reaction RuF4* → RuF3* + F* on Al-terminated RuAl(100) precovered with 11.2 F per nm², surface cell area 1.07 nm² | RPBE//rev-vdW-DF2 (remark: the surface itself rearranges; the layer rearranges into a higher form than its reference, and a lower one may exist) | activation barrier relative to the adsorbed reactant 0.77 eV | reverse barrier height, Eb,rev, from products at infinite separation on the surface 0.67 eV | ΔETS relative to the clean surface (gas-phase reference for both) 4.85 eV
amorphous Ga-Zn oxide (Ga:Zn = 2:1), 48 Ga atoms, defect-free, quenched sample 2 | LAK on r2SCAN geometries (remark: such values missed their lab check; a learned potential made the glass) | site-averaged absolute value of C_Q for ⁷¹Ga (all Ga sites) 16.8 MHz | average magnitude of C_Q(⁷¹Ga) for the 37 Ga atoms bonded to 4 O 17.8 MHz | average magnitude of C_Q(⁷¹Ga) for the 10 Ga atoms bonded to 5 O 13.0 MHz
substrate-free ZrO₂ film 6 cation layers thick, cut parallel to the (110) plane of the tetragonal P42/nmc crystal, H₂O adsorbed on both surfaces at 1 per 26 Å² each, indexed to lattice parameters 3.6, 3.6 and 5.2 Å | r2SCAN+rVV10 (remark: not checked against measurements; it may have no barrier to the lower form; only metastable) | magnitude of the in-plane cation–anion polar displacement at the film center 0.022 Å | abs. OOP polar displacement, cations vs. anions, film center 0.004 Å
Si(100)-(2×1):H (one H on each dimer atom) with 3.4 H per nm² replaced by Cl, 1.18 nm² surface cell | r2SCAN+rVV10 (remark: from a provisional projection) | initial-state average ICOHP of the back bonds to Si left unbroken, for surface Si that gains 1 added Cl neighbours -5.35 eV | average back-bond ICOHP to Si after surface modification (unbroken bonds, surface Si with 1 added Cl) -5.31 eV
rutile TiO2 with 2 Gd for Ti and 1 O vacancy in 12 formula units, lowest arrangement found, stress-free, space group P1, the ideal rutile cell's axes a ≤ b | PBEsol on r2SCAN+rVV10 geometries (remark: not checked against measurements; the rutile cell is partly reconstructed; the rutile cell can't hold a distortion that may lower it) | ⟨Z*aa⟩ of O -2.68 e | bb component of the Born effective charge tensor averaged over O sites -2.67 e | mean Born effective charge Z*cc of O -3.10 e
SiH₂F₂ adsorbed on Si-terminated MnP-type RhSi(011) (axes b < a < c) | detailed balance with unit sticking on optB88-vdW//rev-vdW-DF2 (remark: the same calculation in rev-vdW-DF2 missed its lab check on binding energies; some starts fell apart, so it may be short-lived) | log10(kd/s⁻¹) for desorption at 200 °C 11.1 | log10(kd/s⁻¹) for desorption at 300 °C 11.9 | log10(kd/s⁻¹) for desorption at 400 °C 12.5
pair of neutral Br and Hf atoms in vacuum, ΔE = E_pair − ΣE_atom, lowest electronic state identified | scalar-relativistic CCSD(T) (remark: not checked against measurements; lacks spin-orbit coupling, which matters here) | interatomic potential energy U(r) at r = 1.1 Å 131.3 eV | interatomic potential energy U(r) at r = 1.2 Å 86.23 eV | interatomic potential energy U(r) at r = 1.3 Å 56.99 eV | interatomic potential energy U(r) at r = 1.4 Å 36.69 eV | interatomic potential energy U(r) at r = 1.5 Å 23.08 eV | interatomic potential energy U(r) at r = 1.6 Å 13.82 eV
monoclinic hafnium dioxide, La–vacancy complex (La(Hf)–V(O)), charge +2, spin 1/2, on the O site with 3 Hf at a mean 2.08 Å, about C1 symmetry, nucleus: La with 8 O at 2.22 to 3.26 Å, part of the defect, 3.26 Å from the atom with the most spin | PBEsol on HSE06 geometries | integrated spin magnetization in the atom's Voronoi volume -0.003 electrons
gas-phase dissociative electron attachment e⁻ + Co(MeCp)(CO)2 → Co(MeCp)(CO)⁻ + CO | PBE0-D3(BJ)//ωB97X-D3(BJ) (remark: not checked against measurements; the double hybrid and the other functionals disagree) | thermochemical onset at 0 K 0.63 eV
non-polar orthorhombic (Pbcn) HfO2 with Lu on 3.12% of the cation sites and Ta on 3.12% of the cation sites, stress-free, one quasi-random Hf30LuTaO64 cell | LDA (remark: not checked against measurements) | energy relative to the polar orthorhombic Pca2_1 phase 119.5 meV per formula unit
β-Si3N4(0001) with 6.0 NH2 and 6.0 NH per nm², reaction Hf-N-H* + AlCl3 → Hf-N-AlCl2* + HCl (next cycle's ligand exchange; following N-H* + HfCl4 → N-HfCl3* + HCl and then N-HfCl3* + NH3 → N-HfCl2(NH2)* + HCl and then N-HfCl2(NH2)* + NH3 → N-HfCl(NH2)2* + HCl and then N-HfCl(NH2)2* + NH3 → N-Hf(NH2)3* + HCl; the grafted Hf is bonded to one N and two NH2 of the surface), 1.50 nm² cell | transition-state theory on HSE06-D3(BJ)//r2SCAN+rVV10 (remark: r2SCAN+rVV10 missed its lab check on barriers; the products lie above the transition state; the saddle may be that of another motion) | log10(k/s⁻¹) from the adsorbed state at 100 °C -2.8 | log10(k/s⁻¹) from the adsorbed state at 200 °C 0.6 | log10(k/s⁻¹) from the adsorbed state at 300 °C 2.9 | log10(k/s⁻¹) from the adsorbed state at 400 °C 4.4
Si DB (back bonds: 2 Ge, 1 Si) near the HfO₂/SiO₂/Si₀.₇₅Ge₀.₂₅(001) interface (Si₀.₇₅Ge₀.₂₅ pseudomorphic to Si), 0.6 Å into the Si0.75Ge0.25 from interface 4, the lower (001) face of Si0.75Ge0.25 against SiO2, total charge 0, reaction: Si• + HCl → Si-Cl + H | RPBE + transition-state theory with a kT/h prefactor (remark: one path at one site in one model; a route with other bond changes is lower; the released atom ends up bonded, not free; not checked against measurements) | common logarithm of the forward rate coefficient in s⁻¹, with zero-point correction, at 125 °C 10.6 | common logarithm of the forward rate coefficient in s⁻¹, with zero-point correction, at 400 °C 11.8 | decadic logarithm of the ZPVE-corrected rate constant of the reverse reaction in s⁻¹ at 125 °C 5.0 | decadic logarithm of the ZPVE-corrected rate constant of the reverse reaction in s⁻¹ at 400 °C 8.5